* RbKAg2Se2 (P4mm): r2SCAN+rVV10 (remark: doubtful) hole mass (harmonic mean over directions) 0.826 m_e